{"compound": "O vacancy with added Cl near the amorphous SiO2/amorphous InGaZnO4 interface (model 2)", "system": "in the amorphous SiO2, 1.7 Å away from interface 1", "method": "r2SCAN", "remark": "one site in one model; a nearby site is lower; a lower state of another sort isn't counted; not checked against measurements", "binding energy E_b referenced to an isolated Cl atom, positive for a bound state, for the Fermi level at the conduction band minimum of amorphous InGaZnO4 [eV]": 4.34}